## the reactant complex of the gas-phase protolysis RuF5 + CH3OH → Ru(CH3O)F4 + HF, quartet
ωB97X-D3(BJ) results
S − ΣS(free reactants) at 298 K, 1 bar: -159.4 J/(mol K)
sum of Hirshfeld atomic charges Σq over the fragment from reactant 1: -0.28 e
total spin population on the atoms of the first reactant: 2.98

## TiH2I2···AlH2I product complex formed by gas-phase ligand exchange between TiHI3 and AlH3, singlet
ωB97X-D3(BJ) results
S − ΣS(free reactants) at 298 K, 1 bar: -158.7 J/(mol K)
Ti–Al bond length (additional bond between the reactants): 2.56 Å
Mayer bond order (MBO) of the additional Ti–Al bond linking the reactants: 0.51
Ti–H bond length (additional bond between the reactants): 1.90 Å
Mayer bond order (MBO) of the additional Ti–H bond linking the reactants: 0.35
H–Al bond length (additional bond between the reactants): 1.66 Å